Ba₂Pd₃Sn (R3̄m) / r²SCAN / interband ε2 (3 eV): 9.2 / interband ε2 (5 eV): 6.7
Ni₄Pt₃ (I4/mmm) / r²SCAN / interband ε2 (3 eV): 12 / interband ε2 (5 eV): 5.3
MnNi2Pt (P4/mmm) / r²SCAN / interband ε2 (3 eV): 18 / interband ε2 (5 eV): 5.2
Ti₃CO₃ (P2₁/m) / r²SCAN / interband ε2 (0.5 eV): 24 / interband ε2 (0.75 eV): 25 / interband ε2 (1 eV): 30 / interband ε2 (1.25 eV): 15 / interband ε2 (1.5 eV): 9.4 / interband ε2 (2 eV): 5.2
SrHgCd (P6̄m2) / r²SCAN / interband ε2 (3 eV): 4.3 / interband ε2 (5 eV): 3.7
Ta₂Nb₅Ni₆ (R3̄m) / r²SCAN / interband ε2 (3 eV): 19 / interband ε2 (5 eV): 11
BaRuSb2 (Cmcm) / r2SCAN+rVV10 / interband ε2 (0.5 eV): 42 / interband ε2 (0.75 eV): 32 / interband ε2 (1 eV): 22 / interband ε2 (1.25 eV): 15 / interband ε2 (1.5 eV): 13 / interband ε2 (2 eV): 12
CoPd3 (R-3m) / r²SCAN / interband ε2 (3 eV): 12 / interband ε2 (5 eV): 4.8
LaSi₂ (P6/mmm) / r²SCAN / interband ε2 (3 eV): 8.0 / interband ε2 (5 eV): 9.4
TaNbMnFe (F4̄3m) / r²SCAN / interband ε2 (0.5 eV): 67 / interband ε2 (0.75 eV): 46 / interband ε2 (1 eV): 36 / interband ε2 (1.25 eV): 30 / interband ε2 (1.5 eV): 32 / interband ε2 (2 eV): 34
Ba₂Au₇Al₁₂ (P6̄) / r²SCAN / interband ε2 (0.5 eV): 94 / interband ε2 (0.75 eV): 75 / interband ε2 (1 eV): 64 / interband ε2 (1.25 eV): 35 / interband ε2 (1.5 eV): 25 / interband ε2 (2 eV): 23
Sr₅Ni₂Zn₅ (C2/m) / r²SCAN / interband ε2 (0.5 eV): 72 / interband ε2 (0.75 eV): 51 / interband ε2 (1 eV): 34 / interband ε2 (1.25 eV): 22 / interband ε2 (1.5 eV): 15 / interband ε2 (2 eV): 11
Mn₆AlGe (P4/mmm) / r²SCAN / interband ε2 (3 eV): 14 / interband ε2 (5 eV): 9.2
Ta3Nb2B6 (Cmmm) / r²SCAN / interband ε2 (0.5 eV): 78 / interband ε2 (0.75 eV): 45 / interband ε2 (1 eV): 34 / interband ε2 (1.25 eV): 28 / interband ε2 (1.5 eV): 24 / interband ε2 (2 eV): 19
AuSc₆S₄ (Cmcm) / r²SCAN / interband ε2 (3 eV): 5.3 / interband ε2 (5 eV): 5.3
RhIr₂Zn₃Ga₃ (P6̄2m) / r²SCAN / interband ε2 (0.5 eV): 70 / interband ε2 (0.75 eV): 28 / interband ε2 (1 eV): 31 / interband ε2 (1.25 eV): 28 / interband ε2 (1.5 eV): 17 / interband ε2 (2 eV): 12